Simulation summary

Within r2SCAN+SOC, cubic Ag7Sn (Fm-3m) ((111) plane strained biaxially by +0.5%) is found to have a density of states within about 0.2 eV of the Fermi energy of 0.243 states/eV per atom, a strain energy of 0.496 meV atom⁻¹ and an average in-plane stress (σ_xx + σ_yy)/2 (tensile > 0) of 0.866 GPa.

Within rev-vdW-DF2, tetragonal AgCuHgPbTe4 (I-4) (same cell size and shape as AgCuHgGeTe4) is found to have a density of states within about 0.2 eV of the Fermi energy of 0.225 states/eV per atom.

Within r2SCAN+SOC, BaMgAuGa2 (Imm2) is found to have a density of states within about 0.2 eV of the Fermi energy of 0.443 states/eV per atom.

Within PBEsol, tetragonal Rh2Cu (I4/mmm) is found to have a density of states within about 0.2 eV of the Fermi energy of 1.394 states/eV per atom, an average electron speed at the Fermi level of 3.247 10⁵ m/s, an isotropically averaged Drude plasma energy of 6.273 eV, an intraband plasma frequency ω_p (E ∥ ab) of 6.308 eV, a c-axis Drude plasma frequency of 6.203 eV and a product of resistivity and electron mean free path, averaged over directions of 5.135 10⁻¹⁶ Ω m².

tetragonal CaNiSi (P4/nmm) was studied in HSE06, where its density of states within about 0.2 eV of the Fermi energy equals 0.509 states/eV per atom.

Within PBEsol, tetragonal Ti4GaSi (I422) is found to have a density of states within about 0.2 eV of the Fermi energy of 0.891 states/eV per atom, a modulus of rigidity (Hill average) of 84.74 GPa, a modulus of elasticity (Hill average) of 210.5 GPa, an elastic tensor component C11 of 209.3 GPa, an elastic tensor component C12 of 102.0 GPa and an elastic tensor component C13 of 82.44 GPa.

monoclinic ZrPtS4 (Cm) was studied in r2SCAN, where its density of states within about 0.2 eV of the Fermi energy equals 0.290 states/eV per atom.

Zr3TiN (Pm-3m) was studied in HSE06, where its density of states within about 0.2 eV of the Fermi energy equals 0.776 states/eV per atom, its modulus of rigidity (Hill average) equals 88.68 GPa, its modulus of elasticity (Hill average) equals 222.0 GPa, its elastic tensor component C11 equals 252.2 GPa, its elastic tensor component C12 equals 97.59 GPa and its elastic tensor component C44 equals 97.19 GPa.